## HfNi₂GaAs (#107)
MACE-MPA-0 (machine-learned potential) results
Hill-averaged shear modulus GH: 39.58 GPa
Young's modulus (Voigt–Reuss–Hill average): 109.2 GPa
C11: 173.3 GPa
C12: 134.5 GPa
C13: 135.5 GPa
C33: 214.8 GPa

## ordered MgH₂Mo₀.₅W₀.₅O₅ (#1)
MACE-MPA-0 (machine-learned potential) results
Hill-averaged shear modulus GH: 27.17 GPa
Young's modulus (Voigt–Reuss–Hill average): 69.62 GPa
largest normal-mode wavenumber at the simulation cell's Brillouin-zone center: 3544 1/cm
mixing energy relative to MgH₂MoO₅ and MgH₂WO₅ in the P1̄ structure: -0.918 meV/atom
Hill-averaged Poisson ratio: 0.281
aggregate compressional wave velocity VP: 4.964 km/s

## CuAu-ordered Ga2AsP (P-4m2)
GFN1-xTB (tight binding) results
Hill-averaged shear modulus GH: 32.38 GPa
Young's modulus (Voigt–Reuss–Hill average): 82.89 GPa
mixing energy relative to GaAs and GaP in the F4̄3m structure: -20.54 meV/atom
Hill-averaged Poisson ratio: 0.280
aggregate compressional wave velocity VP: 4.911 km/s
vt (polycrystal): 2.714 km/s

## ordered Ga₀.₄Al₀.₆As₀.₄Sb₀.₆ (#8)
PET-OMAD-S (machine-learned potential) results
Hill-averaged shear modulus GH: 30.32 GPa
Young's modulus (Voigt–Reuss–Hill average): 76.64 GPa

## zincblende AlN
MACE-MPA-0 (machine-learned potential) results
Hill-averaged shear modulus GH: 116.0 GPa
Young's modulus (Voigt–Reuss–Hill average): 293.1 GPa
C11: 298.6 GPa
C12: 160.4 GPa
C44: 164.2 GPa
Hill-averaged Poisson ratio: 0.263
experimental value: AlN (P63mc): shear modulus = 128 GPa (isotropic average), Poisson's ratio = 0.25 (ceramic, 298 K); AlN (hexagonal, P63mc): Young's modulus = 345 GPa

## Mg2Zn2SnSiO8 (Imm2)
MACE-MPA-0 (machine-learned potential) results
Hill-averaged shear modulus GH: 57.59 GPa
Young's modulus (Voigt–Reuss–Hill average): 153.7 GPa
largest normal-mode wavenumber at the simulation cell's Brillouin-zone center: 727.8 1/cm
mixing energy relative to MgZnSiO₄ and MgZnSnO₄ in the Imma structure: 19.78 meV/atom
Hill-averaged Poisson ratio: 0.335
aggregate compressional wave velocity VP: 6.879 km/s

## rock-salt PbSe (Fm-3m)
GGA-PBEsol results
Hill-averaged shear modulus GH: 29.47 GPa
Young's modulus (Voigt–Reuss–Hill average): 74.77 GPa
C11: 135.5 GPa
C12: 12.99 GPa
C44: 17.19 GPa
Hill-averaged Poisson ratio: 0.268
experimental value: shear modulus = 25.3 GPa (300 K, from measured sound speeds, ultrasonic pulse-echo), Young's modulus = 66.9 GPa (clausthalite), C11 = 117.8 GPa (cubic, single crystal, 298 K), C12 = 19 GPa (cubic), C44 = 15.9 GPa (rock salt, 298 K), Poisson's ratio = 0.29 (rock salt, ultrasonic sound velocity)

## Li₃Cl₂Br (#139)
LDA results
Hill-averaged shear modulus GH: 25.91 GPa
Young's modulus (Voigt–Reuss–Hill average): 62.74 GPa
C11: 69.96 GPa
C12: 21.03 GPa
C13: 17.09 GPa
C33: 75.34 GPa

## ordered InP₀.₂As₀.₈ (#119)
PET-MAD-S 1.6 (machine-learned potential) results
Hill-averaged shear modulus GH: 24.82 GPa
Young's modulus (Voigt–Reuss–Hill average): 65.05 GPa
C11: 96.55 GPa
C12: 27.88 GPa
C13: 46.96 GPa
C33: 78.47 GPa

## CuAg2TeS3Cl (Cm)
PET-OMat-S+D3(BJ) (machine-learned potential) results
Hill-averaged shear modulus GH: 9.91 GPa
Young's modulus (Voigt–Reuss–Hill average): 27.73 GPa
largest normal-mode wavenumber at the simulation cell's Brillouin-zone center: 353.6 1/cm
mixing energy relative to Cu₃TeS₃Cl and Ag₃TeS₃Cl in the R3m structure: -5.049 meV/atom
Hill-averaged Poisson ratio: 0.399
aggregate compressional wave velocity VP: 3.438 km/s

## ordered ZnSn₀.₂₅Ge₀.₂₅Si₀.₅N₂ (#1)
PET-MAD-S 1.6 (machine-learned potential) results
Hill-averaged shear modulus GH: 100.8 GPa
Young's modulus (Voigt–Reuss–Hill average): 254.9 GPa
largest normal-mode wavenumber at the simulation cell's Brillouin-zone center: 852.2 1/cm
mixing energy relative to Zn₂GeSiN₄ and Zn₂SnSiN₄ in the Pc structure: 1.484 meV/atom

## CdHgZn3S5 (R3m)
Stillinger-Weber (force field) results
Hill-averaged shear modulus GH: 31.39 GPa
Young's modulus (Voigt–Reuss–Hill average): 83.68 GPa
C11: 134.3 GPa
C12: 61.38 GPa
C13: 57.89 GPa
C33: 129.4 GPa

## GeSSe (#9)
PET-OMat-S (machine-learned potential) results
Hill-averaged shear modulus GH: 11.57 GPa
Young's modulus (Voigt–Reuss–Hill average): 27.86 GPa

## Nb₂Cr₂CN (#11)
MACE-MPA-0 (machine-learned potential) results
Hill-averaged shear modulus GH: 139.3 GPa
Young's modulus (Voigt–Reuss–Hill average): 361.8 GPa
Hill-averaged Poisson ratio: 0.299
aggregate compressional wave velocity VP: 8.004 km/s
vt (polycrystal): 4.287 km/s
θD from elastic constants: 630.9 K

## ordered Zr₀.₇₅Ti₀.₂₅Re₂ (#156)
PET-OMat-S (machine-learned potential) results
Hill-averaged shear modulus GH: 62.22 GPa
Young's modulus (Voigt–Reuss–Hill average): 172.3 GPa
largest normal-mode wavenumber at the simulation cell's Brillouin-zone center: 249.7 1/cm
mixing energy relative to ZrRe₂ and TiRe₂ in the P63/mmc structure: 3.503 meV/atom
Hill-averaged Poisson ratio: 0.385
aggregate compressional wave velocity VP: 4.785 km/s

## ordered In₀.₄Ga₀.₂Al₀.₄P (#160)
PET-MAD-S 1.6 (machine-learned potential) results
Hill-averaged shear modulus GH: 38.95 GPa
Young's modulus (Voigt–Reuss–Hill average): 99.16 GPa
C11: 131.0 GPa
C12: 46.40 GPa
C13: 38.31 GPa
C33: 146.8 GPa